First-principles data

Compound; Symmetry; System; Functional; Result
AuCu3-type MgPd3; -; -; GGA-PBEsol; "density of electronic states g(E) within roughly 0.2 eV on either side of the Fermi level 0.959 states/eV per atom; ⟨v_F⟩ 3.268 10⁵ m/s"
Ge7Si5; Cm, #8; (001) in-plane biaxial strain of -2.4%; Tersoff (force field); volume 20.8 Å³ per atom